antimony telluride (R-3c, #167), under uniaxial strain of +1% in the [1-100] direction by r2SCAN meta-GGA (remark: doubtful: the cells may differ in a second way, such as a distortion that only some of them made, so their differences needn't come from the stated change) -> distance from antimony to the closest atom in its first coordination shell 2.917 Å